Computed values

* Al(N(CH$_{3}$)$_{2}$)3Cl* → Al(N(CH$_{3}$)$_{2}$)3* + Cl* on the Al-terminated NiAl(100) surface: RPBE//rev-vdW-DF2 (remark: DFT didn't follow the whole path) barrier height from the adsorbed reactant to the transition state 0.32 eV
* surface reaction CCH$_{2}$CH$_{2}$CCCHCHC_ads → CCH$_{2}$CH$_{2}$C_ads + CCHCHC_ads on Ir(111) with a N precoverage of 3.9 × 10¹⁴ atoms/cm², 1.03 nm² of surface per periodic cell: r²SCAN+rVV10//rev-vdW-DF2 (remark: the same calculation in rev-vdW-DF2 missed its lab check on clean surfaces' barriers) barrier height from the adsorbed reactant to the transition state 1.69 eV, reverse reaction barrier with respect to separately adsorbed products 1.72 eV, ΔE$_{TS}$ relative to the clean surface (gas-phase reference for both) 1.42 eV
* the reaction N2* → 2 N* on Rh(211) precovered with 9.4 NH per nm², 1.07 nm² cell: rev-vdW-DF2 (remark: this method missed its lab check on clean surfaces' barriers; the barrier may be too high, as the path starts above the reactants' lowest state; the layer rearranges into a higher form than its reference, and a lower one may exist) barrier height from the adsorbed reactant to the transition state 2.75 eV, transition-state energy relative to the gas-phase reactant 2.48 eV, ΔE$_{TS}$ relative to the clean surface (gas-phase reference for both) 2.14 eV
* reaction Ru(C6H6)(chd)* → Ru(C6H6)* + chd* on Ru(0001) precovered with 3.8 NH per nm², 1.59 nm² cell, chd: 1,3-cyclohexadiene: r²SCAN+rVV10//rev-vdW-DF2 (remark: the same calculation in rev-vdW-DF2 missed its lab check on clean surfaces' barriers; only an estimate, as no saddle converged) barrier height from the adsorbed reactant to the transition state 4.18 eV, transition-state energy relative to the gas-phase reactant 2.69 eV
* SiH$_{2}$Br$_{2}$* → SiHBr$_{2}$* + H* on W(110): optB88-vdW//rev-vdW-DF2 (remark: the same calculation in rev-vdW-DF2 missed its lab check; it probably has a faster way to split; the saddle is mainly another motion than the bond's breaking; further bonds break past the saddle) barrier height from the adsorbed reactant to the transition state 0.14 eV, transition-state energy relative to the gas-phase reactant -2.55 eV
* reaction Ni(EtCp)2* → Ni(EtCp)* + (EtCp)* on Ni/Si-terminated NiSi(111) precovered with 3.9 I per nm², 1.54 nm² of surface per periodic cell: optB88-vdW//rev-vdW-DF2 (remark: the same calculation in rev-vdW-DF2 missed its lab check on clean surfaces' barriers; the barrier may be too high, as the path starts above the reactants' lowest state) barrier height from the adsorbed reactant to the transition state 1.40 eV
* the reaction Al(CH3CH(CH2)CH3)(Me-amd)* → Al(Me-amd)* + CH3CH(CH2)CH3* on Al/Cu-terminated θ-CuAl2(101), Me-amd: N,N'-dimethylacetamidinate: RPBE//rev-vdW-DF2 barrier height from the adsorbed reactant to the transition state 0.45 eV
* reaction Al(CH3CH(CH2)CH3)2(EtCp)* → Al(CH3CH(CH2)CH3)(EtCp)* + CH3CH(CH2)CH3* on Al/Ru-terminated RuAl(110): r²SCAN+rVV10//rev-vdW-DF2 (remark: the same calculation in rev-vdW-DF2 missed its lab check; an adsorbate's ring lies on the surface, and has nearly left its metal; the slab's lower magnetic state isn't used) barrier height from the adsorbed reactant to the transition state 0.37 eV
* reaction Ti(N(CH3)2)4* → Ti(CH3NCH2)(N(CH3)2)3* + H* on Si/Ti-terminated Ti5Si3(0001): r²SCAN+rVV10//rev-vdW-DF2 (remark: the same calculation in rev-vdW-DF2 missed its lab check; run without spin, with rev-vdW-DF2's change with spin added; the program warned about an electronic state) barrier height from the adsorbed reactant to the transition state 0.72 eV, transition-state energy relative to the gas-phase reactant -2.87 eV
* reaction MoO2(acac)2* → MoO2(acac)* + acac* on Mo(110) precovered with 4.6 NH per nm², 1.75 nm² cell, acac: acetylacetonate: rev-vdW-DF2 (remark: this method missed its lab check on clean surfaces' barriers; only an estimate, as no saddle converged) barrier height from the adsorbed reactant to the transition state 1.67 eV, transition-state energy relative to the gas-phase reactant -3.83 eV, ΔE$_{TS}$ relative to the clean surface (gas-phase reference for both) 2.13 eV
* the reaction TiI4* → TiI3* + I* on Al-terminated γ-TiAl(110) precovered with 8.8 CH3 per nm², 1.37 nm² cell: r²SCAN+rVV10//rev-vdW-DF2 (remark: the same calculation in rev-vdW-DF2 missed its lab check on clean surfaces' barriers; the surface itself rearranges; the energy of spin polarization is rev-vdW-DF2's; the layer rearranges into a lower form than its reference; the layer has a lower arrangement that the search missed; counts from the reactant's rearranged layer; the search may have missed a lower arrangement of the layer; may include a further rebuilding of the surface; the layer is metastable; the slab's lower magnetic state isn't used; DFT didn't follow the whole path) barrier height from the adsorbed reactant to the transition state 0.46 eV
* SiHCl$_{3}$* → SiCl$_{3}$* + H* on tetragonal MoSi$_{2}$(112), Si-terminated, 1.8 C$_{6}$H$_{6}$ nm⁻² precoverage, 1.65 nm² of surface per periodic cell: r²SCAN+rVV10//rev-vdW-DF2 (remark: the same calculation in rev-vdW-DF2 missed its lab check on clean surfaces' barriers; only an estimate, as no saddle converged) barrier height from the adsorbed reactant to the transition state 0.58 eV
* reaction Pt(CH3)2(CO)2* → Pt(CH2)(CH3)(CO)2* + H* on Si-terminated PtSi(011) (axes b < a < c) precovered with 3.8 N(CH3)2 per nm², 1.58 nm² of surface per periodic cell: r²SCAN+rVV10//rev-vdW-DF2 (remark: the same calculation in rev-vdW-DF2 missed its lab check on clean surfaces' barriers) barrier height from the adsorbed reactant to the transition state 1.37 eV, transition-state energy relative to the gas-phase reactant 0.17 eV, ΔE$_{TS}$ relative to the clean surface (gas-phase reference for both) 1.20 eV
* the reaction Al(hfac)Cl2* → Al(hfac)Cl* + Cl* on Al/Cu-terminated η2-CuAl(001) (axes b < c < a), hfac: hexafluoroacetylacetonate: RPBE//rev-vdW-DF2 barrier height from the adsorbed reactant to the transition state 0.04 eV, transition-state energy relative to the gas-phase reactant -1.06 eV
* NH$_{3}$* → NH$_{2}$* + H* over the clean Al-terminated D023-ZrAl$_{3}$(110) surface: r²SCAN+rVV10//rev-vdW-DF2 (remark: the same calculation in rev-vdW-DF2 missed its lab check) barrier height from the adsorbed reactant to the transition state 1.16 eV, transition-state energy relative to the gas-phase reactant 0.13 eV
* Co(CO)$_{2}$(ads) → Co(CO)(ads) + CO(ads) on CoAl(110) (Al/Co termination, Al precoverage 13.2 nm⁻²), 0.91 nm² of surface per periodic cell: optB88-vdW//rev-vdW-DF2 (remark: the same calculation in rev-vdW-DF2 missed its lab check on clean surfaces' barriers) barrier height from the adsorbed reactant to the transition state 0.63 eV, reverse reaction barrier with respect to separately adsorbed products 1.11 eV, ΔE$_{TS}$ relative to the clean surface (gas-phase reference for both) -0.72 eV
* CH$_{3}$NH(a) → CH$_{2}$NH(a) + H(a) on the Al-terminated (10-11) face of Ni$_{2}$Al$_{3}$: r²SCAN+rVV10//rev-vdW-DF2 (remark: the same calculation in rev-vdW-DF2 missed its lab check; the barrier may be too low, as DFT didn't follow the whole path) barrier height from the adsorbed reactant to the transition state 1.42 eV
* surface reaction SiH$_{2}$I$_{2}$(ad) → SiHI$_{2}$(ad) + H(ad) on the Si termination of C54-TiSi$_{2}$(111) in the presence of 10.3 preadsorbed Cl atoms per nm², 1.36 nm² of surface per periodic cell: optB88-vdW//rev-vdW-DF2 (remark: the same calculation in rev-vdW-DF2 missed its lab check on clean surfaces' barriers; the surface itself rearranges; the layer rearranges into a lower form than its reference; the layer has a lower arrangement that the search missed; counts from the reactant's rearranged layer; may include a further rebuilding of the surface; the barrier may be too low, as DFT didn't follow the whole path) barrier height from the adsorbed reactant to the transition state 1.70 eV
* the reaction cyclo[C(CHCH2)CHCHCHCH]* → cyclo[C(CCH2)CHCHCHCH]* + H* on Ni-terminated δ-Ni2Si(100) (axes b < a < c) precovered with 15.3 Si per nm², 1.05 nm² cell: optB88-vdW//rev-vdW-DF2 (remark: the same calculation in rev-vdW-DF2 missed its lab check on clean surfaces' barriers; the barrier may be too high, as the path starts above the reactants' lowest state) barrier height from the adsorbed reactant to the transition state 1.71 eV, ΔE$_{TS}$ relative to the clean surface (gas-phase reference for both) 1.47 eV
* dissociation of adsorbed H$_{2}$O$_{2}$ into 2 adsorbed OH on Pt(111): optB88-vdW//rev-vdW-DF2 (remark: the same calculation in rev-vdW-DF2 missed its lab check) barrier height from the adsorbed reactant to the transition state 0.14 eV, transition-state energy relative to the gas-phase reactant -0.38 eV
* dissociation of adsorbed CoH(PF$_{3}$)$_{4}$ into adsorbed CoH(PF$_{3}$)$_{3}$ and PF$_{3}$ on Si-terminated CoSi$_{2}$(111) with 5.4 preadsorbed Cl atoms per nm², 1.49 nm² of surface per periodic cell: rev-vdW-DF2 (remark: this method missed its lab check on clean surfaces' barriers; the barrier may be too high, as the path starts above the reactants' lowest state; only an estimate, as no saddle converged) barrier height from the adsorbed reactant to the transition state 2.06 eV, transition-state energy relative to the gas-phase reactant 1.31 eV, ΔE$_{TS}$ relative to the clean surface (gas-phase reference for both) 0.22 eV